Calculated properties

Formula  System  Method  Remark  Result
the transition state of the gas-phase silylation SiCl4 + SiHCl3 → Si2Cl6 + HCl  singlet path  ωB97X-D3(BJ)  -  magnitude of the imaginary wavenumber 1060 1/cm; length of the extra silicon-hydrogen bond connecting the two reaction partners 1.70 angstrom; Si–H Mayer BO (additional inter-reactant bond) 0.28; length of the extra chlorine-silicon bond connecting the two reaction partners 3.38 angstrom; Cl–Si Mayer BO (additional inter-reactant bond) 0.13; Hirshfeld partial charge summed over the first reactant's atoms -0.13 e
transition state of the gas-phase reaction Ru(EtCp)2 + Si(NH2)4 → Ru(NHSi(NH2)3)(EtCp) + EtCpH  singlet path; second reactant: a molecular model of an amino group; surface modeled: silicon nitride; EtCpH: 1-ethylcyclopentadiene  ωB97X-D3(BJ)  another of the model's groups binds in the highest saddle, which may lie too low  magnitude of the imaginary wavenumber 1300 1/cm; length of the extra ruthenium-nitrogen bond connecting the two reaction partners 2.19 angstrom; Ru–N Mayer BO (additional inter-reactant bond) 0.41; Hirshfeld partial charge summed over the first reactant's atoms -0.01 e
the transition state of the gas-phase abstraction SiHCl3 + O → SiCl3 + OH  triplet path  ωB97X-D3(BJ)  -  magnitude of the imaginary wavenumber 770 1/cm; Hirshfeld partial charge summed over the first reactant's atoms 0.09 e; net unpaired spin population on the atoms from the first reactant 0.39
TaCl₅ + SiH(CH₃)₃ → TaHCl₄ + SiCl(CH₃)₃ ligand-exchange transition state in the gas phase  singlet path  ωB97X-D3(BJ)  -  magnitude of the imaginary wavenumber 161 1/cm; length of the extra tantalum-silicon bond connecting the two reaction partners 3.29 angstrom; Ta–Si Mayer BO (additional inter-reactant bond) 0.16; Hirshfeld partial charge summed over the first reactant's atoms -0.09 e
AlH(CH₃)₂ + SiH₂Cl₂ → AlH(CH₃)Cl + SiH₂ClCH₃ ligand-exchange transition state in the gas phase  singlet path  ωB97X-D3(BJ)  -  magnitude of the imaginary wavenumber 173 1/cm; length of the extra aluminum-silicon bond connecting the two reaction partners 2.81 angstrom; Al–Si Mayer BO (additional inter-reactant bond) 0.16; Hirshfeld partial charge summed over the first reactant's atoms 0.08 e
saddle point for the gas-phase MoOF₄ + BCl₃ → Mo(BCl₂O)ClF₄ addition  singlet path, step 2 of 2  ωB97X-D3(BJ)  -  magnitude of the imaginary wavenumber 246 1/cm; Hirshfeld partial charge summed over the first reactant's atoms 0.06 e
transition state of the gas-phase oxidative addition MoCp2 + CH4 → MoH(CH3)Cp2  triplet path  ωB97X-D3(BJ)  -  magnitude of the imaginary wavenumber 887 1/cm; Hirshfeld partial charge summed over the first reactant's atoms 0.08 e; net unpaired spin population on the atoms from the first reactant 1.90
transition state of the gas-phase silylation Rh(cod)Cp + SiH4 → Rh(SiH3)(cod) + CpH  singlet path, step 2 of 2; cod: 1,5-cyclooctadiene  ωB97X-D3(BJ)  -  magnitude of the imaginary wavenumber 807 1/cm; length of the extra rhodium-hydrogen bond connecting the two reaction partners 1.55 angstrom; Rh–H Mayer BO (additional inter-reactant bond) 0.63; Hirshfeld partial charge summed over the first reactant's atoms 0.13 e
transition state of the gas-phase reaction Ru(C2H5)Cp(CO)2 + Si(OH)(NH2)3 → Ru(OSi(NH2)3)(C2H5)(CO)2 + CpH  singlet path; second reactant: a molecular model of a silanol on nitride; surface modeled: silicon nitride  ωB97X-D3(BJ)  another of the model's groups binds in the highest saddle, which may lie too low  magnitude of the imaginary wavenumber 1374 1/cm; length of the extra ruthenium-nitrogen bond connecting the two reaction partners 2.17 angstrom; Ru–N Mayer BO (additional inter-reactant bond) 0.39; Hirshfeld partial charge summed over the first reactant's atoms -0.06 e
transition state for the oxidative addition reaction Pt(CH₂CHCH₂)₂ + Si₂H₆ → Pt(CH₂CHCH₂)₂(SiH₃)₂ in the gas phase  singlet path  ωB97X-D3(BJ)  -  magnitude of the imaginary wavenumber 194 1/cm; Hirshfeld partial charge summed over the first reactant's atoms 0.25 e
the transition state of the gas-phase reaction MoO2Br2 + SiH(OSiH3)3 → Mo(OSi(OSiH3)3)(OH)Br2  singlet path; second reactant: a molecular model of a hydride; surface modeled: silica  ωB97X-D3(BJ)  -  magnitude of the imaginary wavenumber 1115 1/cm; length of the extra molybdenum-silicon bond connecting the two reaction partners 3.29 angstrom; Mo–Si Mayer BO (additional inter-reactant bond) 0.18; length of the extra molybdenum-hydrogen bond connecting the two reaction partners 2.44 angstrom; Mo–H Mayer BO (additional inter-reactant bond) 0.20; Hirshfeld partial charge summed over the first reactant's atoms 0.05 e
transition state of the gas-phase oxidative addition WCp2 + HCl → WHCp2Cl  singlet path  ωB97X-D3(BJ)  -  magnitude of the imaginary wavenumber 465 1/cm; Hirshfeld partial charge summed over the first reactant's atoms -0.21 e
the transition state of the gas-phase reaction MoCl5 + SiF(OSiH3)3 → MoCl4F + SiCl(OSiH3)3  doublet path; second reactant: a molecular model of a fluoride; surface modeled: silica  ωB97X-D3(BJ)  -  magnitude of the imaginary wavenumber 110 1/cm; Hirshfeld partial charge summed over the first reactant's atoms 0.13 e; net unpaired spin population on the atoms from the first reactant 0.99
transition state of the gas-phase silylation SiH(N(CH3)2)3 + SiH4 → CH3N(CH3)SiH(SiH3)N(CH3)CH3 + HN(CH3)2  singlet path  ωB97X-D3(BJ)  -  magnitude of the imaginary wavenumber 145 1/cm; Hirshfeld partial charge summed over the first reactant's atoms 0.38 e
transition state of the gas-phase reaction Al(CH3CH(CH3)O)(CH3)2 + B(OH)(OSiH3)2 → Al(OB(OSiH3)2)(CH3CH(CH3)O)(CH3) + CH4  singlet path; second reactant: a molecular model of boron's hydroxyl; surface modeled: silica  ωB97X-D3(BJ)  -  magnitude of the imaginary wavenumber 1276 1/cm; length of the extra aluminum-hydrogen bond connecting the two reaction partners 1.83 angstrom; Al–H Mayer BO (additional inter-reactant bond) 0.16; Hirshfeld partial charge summed over the first reactant's atoms 0.02 e
abstraction saddle point of the gas-phase reaction Al(C₂H₅)₃ + OH → Al(CH₃CH)(C₂H₅)₂ + H₂O  doublet path  ωB97X-D3(BJ)  -  magnitude of the imaginary wavenumber 1116 1/cm; length of the extra aluminum-oxygen bond connecting the two reaction partners 1.91 angstrom; Al–O Mayer BO (additional inter-reactant bond) 0.65; Hirshfeld partial charge summed over the first reactant's atoms 0.10 e; net unpaired spin population on the atoms from the first reactant 0.94